First-principles data

With r²SCAN, we obtain for RbMnPdF5 (Imma) a magnetic moment per atom of 0.00 μB per atom.